| crystal | symmetry | functional | result |
|---|---|---|---|
| cubic Pd₃In | Pm3̄m | r2SCAN meta-GGA | intrinsic resistivity at 300 K 10 μΩ-cm |
| Zr3Te4 | P-3m1 | r2SCAN+D4 | calculated density 6.94 g/cm3; signed distance to the hull of all other phases (positive above) 95 meV per atom; DOS at the Fermi level 0.66 per eV per atom |